{"formula": "Al(CH3)3F* → Al(CH3)3* + F* on Pt(111)", "xc": "r2SCAN+rVV10//rev-vdW-DF2", "remark": "this method puts whole depositions too far uphill; a bond is so stretched that an adsorbate may be little more than its pieces", "reaction energy (each species adsorbed separately) [eV]": 1.82}
{"formula": "the aqueous cleavage of the Si-O bond of Si(C(CH3)3)(OH)2-OSiH3 (a cluster model of a low-k film or a silane's monolayer) by acid hydrolysis with H3O⁺", "case": "3 further explicit waters, etchant at 1 mol/L, associative path", "xc": "LC-ωPBE-D3(BJ)/SMD//B3LYP-D4", "remark": "this method missed its lab check; probably too high, as the hydronium must stay beside the bond", "Gibbs energy barrier at 25 °C (largest rise from the reactants or any minimum reached first) [kJ/mol]": 105.9, "log10 of the Eyring rate per bond in s⁻¹ (25 °C, 1 mol/L of etchant)": -5.8}